Computed values

Au3In5Sb (010) in No. 44 (7.0 Å thick layer) was studied in WC, where its electronic DOS in a window of about ±0.2 eV centered on the Fermi energy equals 0.436 states/eV per atom.
Within HSE06, L21 TaNi2Ga (110) (10.4 Å thick layer) is found to have an electronic DOS in a window of about ±0.2 eV centered on the Fermi energy of 0.354 states/eV per atom.
Within r2SCAN, a (100) film of BaPt2Ga2 (≈9 Å thick, Ga → In substitution at the outermost Ga sites) is found to have an electronic DOS in a window of about ±0.2 eV centered on the Fermi energy of 0.475 states/eV per atom.
Within PBEsol, Nb4V2Mo3 (0001) in No. 164 (16.3 Å thick layer) is found to have an electronic DOS in a window of about ±0.2 eV centered on the Fermi energy of 0.886 states/eV per atom.
Within BEEF-vdW, Co2Pt6Ni (010) in No. 69 (11.2 Å thick layer) is found to have an electronic DOS in a window of about ±0.2 eV centered on the Fermi energy of 1.048 states/eV per atom, a spin polarization near the Fermi level of -55.20 % and a largest local magnetic moment (spin contribution) of 2.032 μB.
Within PBEsol, a (100) film of Sc4FeCo3 (approx. thickness: 9 Å, orientation: {110} (parent cubic basis)) is found to have an electronic DOS in a window of about ±0.2 eV centered on the Fermi energy of 1.161 states/eV per atom, a spin polarization near the Fermi level of -37.70 % and a largest local magnetic moment (spin contribution) of 2.020 μB.
Ir5Rh4 (100) in No. 139 (4.0 Å thick layer) was studied in HLE17, where its electronic DOS in a window of about ±0.2 eV centered on the Fermi energy equals 1.972 states/eV per atom.
Zr2PtPdGa2 (11-20) in No. 187 (8.9 Å thick layer) was studied in r2SCAN, where its electronic DOS in a window of about ±0.2 eV centered on the Fermi energy equals 0.762 states/eV per atom.
SrMgAg2Ga2 in No. 164 was studied in r2SCAN, where its electronic DOS in a window of about ±0.2 eV centered on the Fermi energy equals 0.384 states/eV per atom.
Zr2Mo3Ge4 (100) in No. 14 (12.8 Å thick layer) was studied in PBEsol, where its electronic DOS in a window of about ±0.2 eV centered on the Fermi energy equals 0.714 states/eV per atom.
A (0001) film of Sc6Sn2O (around 10 Å in thickness, indices relative to the ordered structure's axes, outermost Sc exchanged for Y) was studied in MS-PBEl, where its electronic DOS in a window of about ±0.2 eV centered on the Fermi energy equals 1.165 states/eV per atom.
Y2RuNi (110) in No. 225 (7.1 Å thick layer) was studied in r2SCAN+rVV10 (remark: doubtful), where its electronic DOS in a window of about ±0.2 eV centered on the Fermi energy equals 0.653 states/eV per atom.
NbPt3 in No. 59 was studied in MS-B86bl, where its electronic DOS in a window of about ±0.2 eV centered on the Fermi energy equals 0.601 states/eV per atom.
Sc5Ag4Zn (101) in No. 123 (6.6 Å thick layer) was studied in SOGGA (remark: doubtful), where its electronic DOS in a window of about ±0.2 eV centered on the Fermi energy equals 1.049 states/eV per atom.
A (110) film of Ta2WCu (≈9 Å thick, Cu → Rh substitution at the outermost Cu sites) was studied in HSE06, where its electronic DOS in a window of about ±0.2 eV centered on the Fermi energy equals 0.651 states/eV per atom.
A (110) film of HfPtNiIn (≈9 Å thick, In → Cd substitution at the outermost In sites) was studied in HSE06, where its electronic DOS in a window of about ±0.2 eV centered on the Fermi energy equals 0.384 states/eV per atom.